When In2AlN2As (100) (#44) (thickness t = 7.3 Å) is calculated with SOGGA, the computed electronic band gap is 0.76 eV.
We ran DFT (LDA) on K2PtSe2 (C2/m) and found that its computed electronic band gap is 0.77 eV.